| Formula | Space group | Case | Theory | Result |
|---|---|---|---|---|
| Ta2Ir5RuGe4 | I4/mmm | +1.6% biaxial strain in the (001) plane | PET-MAD-S 1.6 (machine-learned potential) | energy relative to the unstrained cell 7.535 meV/atom; mean in-plane stress, positive in tension 5.021 GPa |
| ordered Nb$_2$W$_{2.5}$Mo$_{0.5}$ | P4/mmm, no. 123 | -2.4% axial strain in the [100] direction | PET-OMat-S (machine-learned potential) | energy relative to the unstrained cell 8.459 meV/atom; uniaxial stress, positive in tension -6.845 GPa |
| La3TiSb5 | P63/mcm | -1% uniaxial strain along [11-20] | PET-OMAD-S (machine-learned potential) | energy relative to the unstrained cell 0.448 meV/atom; uniaxial stress, positive in tension -0.554 GPa |
| In5C3N | P63mc | -0.75% biaxial strain in the (10-10) plane | vdW-DF2 | energy relative to the unstrained cell 0.881 meV/atom; mean in-plane stress, positive in tension -0.912 GPa |